First-principles data

When the gas-phase ion-pair formation e⁻ + ScCl3(NMe3) → ScCl3⁻ + NMe3⁺ + e⁻ is calculated with PBE0-D3(BJ)//ωB97X-D3(BJ) (remark: not checked against measurements), the reaction threshold energy from thermochemistry at 0 K is 7.52 eV.
When the gas-phase dissociative electron attachment e⁻ + ZrCl3(hmds) → ZrCl2(hmds) + Cl⁻ (hmds: bis(trimethylsilyl)amido) is calculated with r2SCAN-D4//ωB97X-D3(BJ) (remark: not checked against measurements), the reaction threshold energy from thermochemistry at 0 K is 1.43 eV.
We ran CCSD(T)//ωB97X-D3(BJ) on the gas-phase dissociative ionization e⁻ + In(MeCp)Me → In(MeCp) + CH3⁺ + 2 e⁻ (remark: not checked against measurements) and found that its reaction threshold energy from thermochemistry at 0 K is 9.99 eV.
When the dipolar dissociation (DD) channel e⁻ + La(OAc)3 → [OAc]⁻ + [La(OAc)2]⁺ + e⁻ (gas phase) is calculated with PBE0-D3(BJ)//ωB97X-D3(BJ) (remark: not checked against measurements), the reaction threshold energy from thermochemistry at 0 K is 7.60 eV.
We ran CCSD(T)//ωB97X-D3(BJ) on the gas-phase dissociative ionization e⁻ + PMe2(SiMe3) → PMe(SiMe3) + CH3⁺ + 2 e⁻ (remark: not checked against measurements) and found that its reaction threshold energy from thermochemistry at 0 K is 12.84 eV.
We ran ωB97M-V//ωB97X-D3(BJ) on the gas-phase DEA pathway of Y(OAc)3 with Y(OAc)2⁻ as the ionic fragment and OAc as the neutral fragment (remark: not checked against measurements) and found that its reaction threshold energy from thermochemistry at 0 K is 5.84 eV.
When the gas-phase dissociative ionization e⁻ + MoCl2(NCMe)2 → MoCl(NCMe)2⁺ (rearranged) + Cl + 2 e⁻ (NCMe: acetonitrile) is calculated with r2SCAN-D4//ωB97X-D3(BJ) (remark: not checked against measurements), the reaction threshold energy from thermochemistry at 0 K is 9.67 eV.
When the gas-phase dissociative ionization e⁻ + AsMe2(NHtBu) → AsMe2 + NHtBu⁺ (rearranged) + 2 e⁻ is calculated with ωB97M-V//ωB97X-D3(BJ) (remark: not checked against measurements), the reaction threshold energy from thermochemistry at 0 K is 7.63 eV.
We ran ωB97M-V//ωB97X-D3(BJ) on the gas-phase dissociative electron attachment e⁻ + Zr(NMe2)3(OSiH3) → Zr(NMe2)2(OSiH3)⁻ + NMe2 (remark: not checked against measurements) and found that its reaction threshold energy from thermochemistry at 0 K is 3.48 eV.
When the gas-phase dissociative ionization e⁻ + Mo(NtBu)2(NMe2)2 → Mo(NtBu)2(NMe2) + NMe2⁺ (rearranged) + 2 e⁻ is calculated with PBE0-D3(BJ)//ωB97X-D3(BJ) (remark: not checked against measurements), the reaction threshold energy from thermochemistry at 0 K is 9.01 eV.
When the gas-phase ion-pair formation e⁻ + CrO2(OiPr)2 → CrO(OiPr)2⁺ + O⁻ + e⁻ is calculated with PBE0-D3(BJ)//ωB97X-D3(BJ) (remark: not checked against measurements; the double hybrid and the other functionals disagree), the reaction threshold energy from thermochemistry at 0 K is 10.86 eV.
We ran ωB97M-V//ωB97X-D3(BJ) on the dissociative ionization of the gas-phase tetrahydrofuran adduct SbCl3·thf by electron impact into Cl⁺, neutral SbCl2·thf and 2 electrons (thf: tetrahydrofuran) (remark: not checked against measurements) and found that its reaction threshold energy from thermochemistry at 0 K is 16.41 eV.
When the gas-phase dissociative ionization e⁻ + SbMe2(NiPr2) → SbMe2⁺ + NiPr2 + 2 e⁻ is calculated with PBE0-D3(BJ)//ωB97X-D3(BJ) (remark: not checked against measurements), the reaction threshold energy from thermochemistry at 0 K is 9.60 eV.
We ran B2GP-PLYP-D3(BJ)//ωB97X-D3(BJ) on the gas-phase ion-pair formation e⁻ + Te(NH2)(OtBu) → Te(OtBu)⁺ + NH2⁻ + e⁻ (remark: not checked against measurements) and found that its reaction threshold energy from thermochemistry at 0 K is 9.54 eV.
When the gas-phase dissociative ionization e⁻ + BCl2(iPr-amd) → BCl(iPr-amd)⁺ + Cl + 2 e⁻ (iPr-amd: N,N'-diisopropylacetamidinato) is calculated with r2SCAN-D4//ωB97X-D3(BJ) (remark: not checked against measurements), the reaction threshold energy from thermochemistry at 0 K is 9.70 eV.
When the gas-phase dissociative ionization e⁻ + InCl(OtBu) → InCl + OtBu⁺ (rearranged) + 2 e⁻ is calculated with CCSD(T)//ωB97X-D3(BJ) (remark: not checked against measurements), the reaction threshold energy from thermochemistry at 0 K is 7.14 eV.